First-principles data

[r²SCAN+rVV10] atomic S adsorbed on β-Si3N4(0001) with 6.0 NH2 and 6.0 NH per nm², coverage 0.67 per nm² (remark: at best metastable, as a reacted form is lower in r2SCAN+rVV10): shortest S-N bond length between adsorbate and surface = 1.82 Å, shortest N-H···S hydrogen bond length, from surface H to acceptor S = 2.63 Å